Simulation summary

With PBEsol, we obtain for the Ti(Ga)^{0} defect in TiGa3 (space group Pm-3m) (32-atom cell, Ga-rich) (remark: doubtful) a ΔEf of 0.65 eV.